r²SCAN+SOC run on MgZrPdCu in F-43m, #216, (110) slab, film thickness 6.8 Å (remark: doubtful: it includes the strain energy of another functional's geometry) finished: surface energy = 1.46 J/m²
DFT-r2SCAN run on Sc₄FeAl₃ in P4/mmm, #123, (110) slab, film thickness 9.1 Å (remark: doubtful: it includes the strain energy of another functional's geometry) finished: surface energy = 1.48 J/m²
SevenNet-l3i5 (machine-learned potential) run on U₃O₈ in Cmmm, #65, (100) slab, film thickness 6.9 Å finished: surface energy = 0.50 J/m²
DFT-r2SCAN run on Sr₂VN₃ in C2/c, #15, (001) slab, film thickness 6.1 Å finished: surface energy = 1.05 J/m²
optB88-vdW run on Sc₅RhAg₄ in P4/mmm, #123, (101) slab, film thickness 9.7 Å (remark: doubtful: it includes the strain energy of another functional's geometry) finished: surface energy = 1.48 J/m²
DFT-r2SCAN run on AuGaSe₂ in Pna2₁, #33, (010) slab, film thickness 8.5 Å finished: surface energy = 0.16 J/m²
PET-OMat-S (machine-learned potential) run on trirutile NiSb₂O₆, (100) slab, film thickness 7.0 Å finished: surface energy = 1.18 J/m²
DFT-HSE06 run on beta-NaBH₄ in P4₂/nmc, #137, (110) slab, film thickness 9.0 Å finished: surface energy = 0.09 J/m²
PET-OMAD-S (machine-learned potential) run on Sr₃As₂ in Immm, #71, (100) slab, film thickness 11.4 Å finished: surface energy = 0.69 J/m²
HSE12s+SOC run on BaMgAuZn in R3m, #160, (11-20) slab, film thickness 7.0 Å (remark: doubtful: it includes the strain energy of another functional's geometry) finished: surface energy = 0.65 J/m²
PET-OMat-S (machine-learned potential) run on Ca₄FeO₅ in I4/m, #87, (001) slab, film thickness 9.4 Å finished: surface energy = 0.62 J/m²
r²SCAN+SOC run on HgSb₂ in I4₁/amd, #141, (110) slab, film thickness 4.1 Å (remark: doubtful: it includes the strain energy of another functional's geometry) finished: surface energy = 0.05 J/m²
DFT-PBEsol run on Zr3TiN4 in I4/mmm, (100) surface, 4.5 Å film finished: surface energy = 1.58 J/m²
SOGGA run on Cd₅Se₃Te₂ in R3m, #160, (010) slab, film thickness 6.6 Å (remark: doubtful: it includes the strain energy of another functional's geometry) finished: surface energy = 0.31 J/m²
PET-OMat-S (machine-learned potential) run on Sr₃Au₂Sn in P4/mmm, #123, (110) slab, film thickness 8.0 Å finished: surface energy = 0.38 J/m²
r²SCAN+SOC run on Pd₅Cu₄ in I4/mmm, #139, (101) slab, film thickness 13.4 Å (remark: doubtful: it includes the strain energy of another functional's geometry) finished: surface energy = 1.74 J/m²
DFT-HSE06 run on NbCrN in P4/nmm, #129, (101) slab, film thickness 11.1 Å (remark: doubtful: it includes the strain energy of another functional's geometry) finished: surface energy = 3.78 J/m²
MACE-MPA-0 (machine-learned potential) run on Ta₂Ru in P4/mmm, #123, (101) slab, film thickness 12.1 Å finished: surface energy = 2.66 J/m²
DFT (LDA) run on lapieite (CuNiSbS₃), (010) slab, film thickness 11.1 Å (remark: doubtful: it includes the strain energy of another functional's geometry) finished: surface energy = 0.89 J/m²
PET-OMat-S (machine-learned potential) run on Cs₂TlAs in P2₁/m, #11, (010) slab, film thickness 9.9 Å finished: surface energy = 0.15 J/m²
PET-OMAD-S+D3(BJ) (machine-learned potential) run on MgCdSSe in Pmn21, (100) surface, 6.2 Å film finished: surface energy = 0.67 J/m²
rMS-RPBEl run on YGeS in P4/nmm, (101) surface, 10.3 Å film (remark: doubtful: it includes the strain energy of another functional's geometry) finished: surface energy = 0.76 J/m²
PET-OMat-S (machine-learned potential) run on GaGe2Bi in I-42d, (110) surface, 8.5 Å film finished: surface energy = 0.53 J/m²
DFT (LDA) run on InAl₄N₂P₃ in R3m, #160, (11-20) slab, film thickness 3.6 Å (remark: doubtful: it includes the strain energy of another functional's geometry) finished: surface energy = 0.65 J/m²
HSEsol run on Ti₅Au₂Al in I4/mmm, #139, (100) slab, film thickness 10.0 Å (remark: doubtful: it includes the strain energy of another functional's geometry) finished: surface energy = 2.00 J/m²
PET-OMAD-S (machine-learned potential) run on Mg4Pd2GaAl in P-6m2, (11-20) surface, 10.9 Å film finished: surface energy = 1.12 J/m²
r²SCAN+SOC run on Rh2AsSb in P21/c, (001) surface, 5.8 Å film (remark: doubtful: it includes the strain energy of another functional's geometry) finished: surface energy = 1.50 J/m²
r²SCAN+D3(BJ)-ATM run on scheelite-type LuVO₄ in I4₁/a, #88, (101) slab, film thickness 4.5 Å (remark: doubtful: it includes the strain energy of another functional's geometry) finished: surface energy = 0.94 J/m²
HSE12s run on MgYbGa₄ in P-6m2, #187, (11-20) slab, film thickness 6.5 Å (remark: doubtful: it includes the strain energy of another functional's geometry) finished: surface energy = 0.86 J/m²
DFT-PBEsol run on AgPSe in Pnma, #62, (100) slab, film thickness 12.3 Å finished: surface energy = 0.23 J/m²
PET-OMat-S (machine-learned potential) run on β-Co, (111) slab, film thickness 10.0 Å finished: surface energy = 2.07 J/m²; vs measured: Co (Fm-3m): mean surface energy 1.95 J/m² (solid at melting point)
DFT-r2SCAN run on SrGaN in P4/nmm, #129, (100) slab, film thickness 7.5 Å finished: surface energy = 0.94 J/m²